Simulation summary

formula & system & method & remark & solution energy (taking up bixbyite Sc2O3 and giving off monoclinic HfO2) [eV per Sc] \\
\hline
free-standing (001) slab of polar orthorhombic (Pca21) HfO$_{2}$ with 6 cation layers & polar axis c, 1×2 cell, with 2 × (OH⁻ added on the positive face and H⁺ added on the negative face), doped with 2 Sc for Hf and 1 O vacancy per 52 Å² cell, dopants in the outermost cation layer at the polarization's positive face & r2SCAN on r2SCAN+rVV10 geometries & not checked against measurements & 0.025 \\